Computed values

1. RbNH₂SO₃ in Pbca: DFT (r2SCAN) average on-site force constant of Rb 35 N/m, average on-site force constant of N 698 N/m, average on-site force constant of H 260 N/m, average on-site force constant of S 1228 N/m, average on-site force constant of O 367 N/m
2. Gd2OSeF2 in P63/m: DFT (r2SCAN) average on-site force constant of Gd 189 N/m, average on-site force constant of O 164 N/m, average on-site force constant of Se 103 N/m, average on-site force constant of F 96 N/m